First-principles data

When the (11-22) face of hexagonal YPd6Si4 (P-6m2) is calculated with r2SCAN, the surface energy σ is 1.4 J/m^2.

When the (113) face of orthorhombic K2P3 (Fddd) is calculated with r2SCAN, the surface energy σ is 0.3 J/m^2.

We ran r2SCAN on the (112) face of tetragonal MgAg2Au (I4/mmm) and found that its surface energy σ is 0.9 J/m^2.

When the (111) face of orthorhombic Ti3GeO8 (C222) is calculated with r2SCAN, the surface energy σ is 0.8 J/m^2.

When the (101) surface of Ba24Si7O36(PO4) (I-4m2) is calculated with r2SCAN, the surface energy σ is 0.8 J/m^2.

We ran PBEsol on the (331) face of cubic LiPdAl2 (Fm-3m) and found that its surface energy σ is 1.3 J/m^2.

We ran r2SCAN+rVV10 on the (311) face of cubic Sc2RuRh (Fm-3m) and found that its surface energy σ is 2.5 J/m^2.

When the (102) surface of Ta4NbGe3 (I4/mcm) is calculated with r2SCAN, the surface energy σ is 2.3 J/m^2.

We ran r2SCAN+rVV10 on the (001) face of monoclinic In31ZrTe16S32 (Cm) and found that its surface energy σ is 0.5 J/m^2.

When the (311) face of spinel La2CdSe4 is calculated with r2SCAN+rVV10, the surface energy σ is 0.6 J/m^2.

We ran PBEsol on the (102) face of tetragonal TaNb2O6 (P4_2/mnm) and found that its surface energy σ is 1.2 J/m^2.

We ran r2SCAN on the (12-1) face of monoclinic Sr8Hf7TiN16 (C2/m) and found that its surface energy σ is 0.8 J/m^2.

We ran r2SCAN on the (011) surface of Ta3Nb2Ge4 (P21/c) and found that its surface energy σ is 1.8 J/m^2.

When the (100) face of cubic NdCu4Ag (F-43m) is calculated with r2SCAN, the surface energy σ is 1.4 J/m^2.

We ran r2SCAN on the (10-1) face of monoclinic Sc5Te6 (C2/m) and found that its surface energy σ is 0.4 J/m^2.

When the (001) face of marcasite-type RuSb2 is calculated with r2SCAN, the surface energy σ is 1.3 J/m^2.

We ran r2SCAN+rVV10 on the (10-13) surface of SrGaSn (P63/mmc) and found that its surface energy σ is 0.8 J/m^2.

We ran r2SCAN on the (111) surface of SrIr4In2Ge4 (I-42m) (remark: may be polar) and found that its surface energy σ is 1.4 J/m^2.

When the (20-1) face of monoclinic YAlSe3 (Pm) is calculated with r2SCAN+rVV10 (remark: may be polar), the surface energy σ is 0.4 J/m^2.

When the (100) face of orthorhombic Mg3In2Ge3 (Pnma) (same orientation, cut at a different position) is calculated with r2SCAN, the surface energy σ is 0.6 J/m^2.

We ran r2SCAN on the (101) face of orthorhombic ScFeB2 (Pnma) (ISPIN = 1) and found that its surface energy σ is 2.3 J/m^2.

When the (101) face of monoclinic K2Pb2Te3 (C2/c) is calculated with r2SCAN+rVV10, the surface energy σ is 0.3 J/m^2.

When the (001) face of tetragonal Zr2Au (I4/mmm) is calculated with r2SCAN, the surface energy σ is 1.5 J/m^2.

When the (001) surface of Zr3Fe4Si4 (Immm) is calculated with r2SCAN+rVV10, the surface energy σ is 2.3 J/m^2.